Computed values

[HSE06-D3//r2SCAN+rVV10] SiMe3Cl adsorbed on fluorinated monoclinic HfO2(001), with 7.6 bridging F per nm², molecularly adsorbed at 0.95 per nm² (remark: not checked against measurements; one of several forms of this termination; the surface is metastable, as it has a lower form; at best metastable, as a reacted form is lower in r2SCAN+rVV10): E_ads (negative for stable adsorption) = -0.91 eV
[PBEsol ΔSCF on r2SCAN+rVV10 geometries] pristine surface of amorphous InGaZnO4, surface Ga atom (bonded to 3 O, and to Cl of the adsorbate; 1.9 Å below the adsorbate-free surface's top heavy atom) beside reacted SiH2Cl2 (split into ClH2Si (on O and Zn) and Cl (on Ga)), adsorbate coverage of 0.86 per nm² (remark: its lab check passed, but had no case like this; one small patch, and a learned potential made the glass; its calibration, in a metal, may not carry over; other products may be lower): Ga 2p3/2 XPS peak position on a binding-energy scale zeroed at the adsorbate-free surface's vacuum level and calibrated with one measured line = 1123.08 eV
[rev-vdW-DF2//r2SCAN+rVV10] clean Ru(0001), reaction EtSH → SEt* + H* (by S-H scission; EtSH = ethanethiol), 1.01 nm² surface unit cell (remark: r2SCAN+rVV10 missed its lab check on barriers): activation barrier from the adsorbed state = 0.19 eV, TS energy relative to separated reactants = -1.50 eV
[r2SCAN+rVV10] bare W(110), reaction Hf(NMe2)4 → Hf(NMe2)3* + NMe2* (dissociative adsorption), 1.13 nm² cell (remark: this method missed its lab check on barriers): activation energy from the adsorbed state = 0.44 eV, transition state energy with respect to the isolated reactants = -3.57 eV, ΔE‡_rev = 0.02 eV
[PBEsol] clean Si(001)-(2×1) surface, band of the rock of NH2 bonded to Si (one mode per cell) at the reacting site after the step NH3(g) → NH2* + H* (at the two atoms of one dimer (bare Si and bare Si)), 2.4 nm² supercell (remark: the product may have lower forms): harmonic frequency = 785 cm-1
[HSE06 ΔSCF on r2SCAN+rVV10 geometries] bare GaN(10-10), surface N atom (bonded to H and 3 Ga; level with the adsorbate-free surface's top heavy atom) beside reacted EtOH (split into C2H5O (on Ga) and H (on N)), coverage 1.01 per nm² (remark: its lab check passed, but had no case like this; other products may be lower): N 1s XPS peak position on a binding-energy scale zeroed at the adsorbate-free surface's vacuum level and calibrated with one measured line = 402.58 eV, XPS chemical shift of N 1s from the substrate component = 0.79 eV
[r2SCAN on r2SCAN+rVV10 geometries] HfSiO4 (amorphous), reaction Si-O + H2O → Si-OH + H-O of one molecule with one Si-O bond, one site chosen for a low-lying TS, bond length 1.59 Å, attacked Si neighbors: 4 O, leaving O neighbors: 1 Si + 1 Hf, Si–O–Hf angle: 117° (remark: barely checked against measurements; a learned potential made the glass; other bonds change too; probably about 0.2 eV too low, to judge by coupled cluster on molecules; the search is unsure in glasses with a metal; includes the molecule's move from another atom, where it may react more easily; the attacked bond doesn't fully break): reaction barrier measured from the molecule's most stable state beside the bond = 1.36 eV
[DLPNO-CCSD(T)/CBS//B3LYP-D4 plus ωB97M-V/SMD solvation] process Si(OH)3(CH3) + S(O)2(OH)(OOH) → Si(OH)3(OCH3) + H2SO4 in the aqueous phase, 1 M undissociated species in pure water, implicit solvent only (remark: checked against only a few measurements): Gibbs free energy change for the reaction at 25 °C = -355.9 kJ/mol
[rev-vdW-DF2] MoON* → MoN* + O* on the Mo/N-terminated β-Mo2N(001) surface (remark: this method missed its lab check): Ea from the adsorbed reactant = 1.22 eV
[PBE0-D3(BJ)] gaseous Sr(OiPr)2: central-atom-to-ligand Sr-O distance = 2.152 Å, q_IAO of the central Sr = 1.92 e, QTAIM atomic charge q(Sr) at the central atom = 1.64 e
[RPBE ΔSCF on r2SCAN+rVV10 geometries] p(2×2)-O/Ir(111) (0.25 ML, fcc hollow), surface Ir atom (bonded to 9 Ir, and to 2 C of the adsorbate; 1.1 Å below the adsorbate-free surface's top heavy atom; one of 2 alike) beside the adsorbed product of the step RuCp2 → Ru(C5H5)* + C5H5*, adsorbate coverage of 0.98 per nm² (remark: its lab check passed, but had no case like this; the product may have lower forms): Ir 4f7/2 core-level binding energy (CLBE, Fermi-level reference, aligned to one measured peak) = 60.58 eV, XPS chemical shift of Ir 4f7/2 from the substrate component = -0.22 eV
[RPBE-D3//r2SCAN+rVV10] MoCl5 on a free-standing MoS2 monolayer, molecularly adsorbed at 0.72 per nm² (remark: not checked against measurements): E_ads (negative for stable adsorption) = -0.57 eV